First-principles data

uncovered (110) face of tungsten, surface W atom (bonded to H and 10 W, and to Ge of the adsorbate; level with the adsorbate-free surface's top heavy atom; one of 3 alike) beside reacted GeH4 (split into GeH (on W) and 3 × H (on W)), coverage 0.88 per nm² / PBEsol ΔSCF on r²SCAN+rVV10 geometries (remark: its lab check passed, but had no case like this; other products may be lower) / core-level W 4f7/2 binding energy (from the Fermi level, calibrated to one measured line): 31.17 eV / core-level W 4f7/2 binding-energy shift (relative to the substrate's own line): -0.22 eV